Simulation summary

isotropic Eliashberg theory in PBEsol gives cubic AuSnAs [No. 198] a superconducting critical temperature Tc from the isotropic Eliashberg equations of 0.0 K.
isotropic Eliashberg theory in PBEsol gives tetragonal Tc2BeSi2 [No. 139] a superconducting critical temperature Tc from the isotropic Eliashberg equations of 22.6 K.
isotropic Eliashberg theory in PBEsol predicts that MgPd3H [Pm-3m] has a superconducting critical temperature Tc from the isotropic Eliashberg equations of 2.7 K.
isotropic Eliashberg theory in PBEsol gives Ni2PtSi [I4/mcm] a superconducting critical temperature Tc from the isotropic Eliashberg equations of 0.0 K.
isotropic Eliashberg theory in PBEsol gives Hf4CN3 [Pm-3m] a superconducting critical temperature Tc from the isotropic Eliashberg equations of 3.1 K.
isotropic Eliashberg theory in PBEsol gives hexagonal Ag2TlSb [No. 187] a superconducting critical temperature Tc from the isotropic Eliashberg equations of 0.8 K.
isotropic Eliashberg theory in PBEsol predicts that tetragonal Zr4RhCu [No. 97] has a superconducting critical temperature Tc from the isotropic Eliashberg equations of 7.2 K.
isotropic Eliashberg theory in PBEsol gives orthorhombic La4PtZn [No. 31] a superconducting critical temperature Tc from the isotropic Eliashberg equations of 5.0 K.
isotropic Eliashberg theory in r2SCAN gives rhombohedral Zr2ReTc3 [No. 166] a superconducting critical temperature Tc from the isotropic Eliashberg equations of 20.7 K.
isotropic Eliashberg theory in PBEsol gives Li4MoB4 [P-3m1] a superconducting critical temperature Tc from the isotropic Eliashberg equations of 0.9 K.
isotropic Eliashberg theory in PBEsol gives hexagonal TiBeSi [No. 194] a superconducting critical temperature Tc from the isotropic Eliashberg equations of 0.0 K.
isotropic Eliashberg theory in PBEsol gives tetragonal LiCuAs [No. 129] a superconducting critical temperature Tc from the isotropic Eliashberg equations of 0.0 K.
isotropic Eliashberg theory in PBEsol gives cubic InPb3 [No. 221] a superconducting critical temperature Tc from the isotropic Eliashberg equations of 4.7 K.
isotropic Eliashberg theory in PBEsol gives cubic AlP2 [No. 205] a superconducting critical temperature Tc from the isotropic Eliashberg equations of 2.7 K.
isotropic Eliashberg theory in PBEsol predicts that tetragonal HfSb2 [No. 140] has a superconducting critical temperature Tc from the isotropic Eliashberg equations of 0.0 K.
isotropic Eliashberg theory in PBEsol predicts that AlB2-type BaGa2 has a superconducting critical temperature Tc from the isotropic Eliashberg equations of 2.2 K.
isotropic Eliashberg theory in PBEsol gives cubic LaLuCd2 [No. 225] a superconducting critical temperature Tc from the isotropic Eliashberg equations of 2.0 K.
isotropic Eliashberg theory in PBEsol predicts that tetragonal Ba4AuHgSb2 [No. 123] has a superconducting critical temperature Tc from the isotropic Eliashberg equations of 2.2 K.
isotropic Eliashberg theory in PBEsol predicts that tetragonal BaPtAg3 [No. 107] has a superconducting critical temperature Tc from the isotropic Eliashberg equations of 0.0 K.
isotropic Eliashberg theory in PBEsol predicts that CsCl-type LuZn has a superconducting critical temperature Tc from the isotropic Eliashberg equations of 0.4 K.
As measured, Nb3Te (Pm-3n) has a superconducting temperature of 2.5 K (A15). isotropic Eliashberg theory in PBEsol gives cubic Nb3Te [No. 223] a superconducting critical temperature Tc from the isotropic Eliashberg equations of 2.8 K.
isotropic Eliashberg theory in PBEsol predicts that cubic CdIn3Sb4 [No. 215] has a superconducting critical temperature Tc from the isotropic Eliashberg equations of 0.0 K.
isotropic Eliashberg theory in PBEsol predicts that NbRu2Be [Fm-3m] has a superconducting critical temperature Tc from the isotropic Eliashberg equations of 0.3 K.
isotropic Eliashberg theory in PBEsol gives trigonal NaAl2Ge2 [No. 164] a superconducting critical temperature Tc from the isotropic Eliashberg equations of 1.0 K.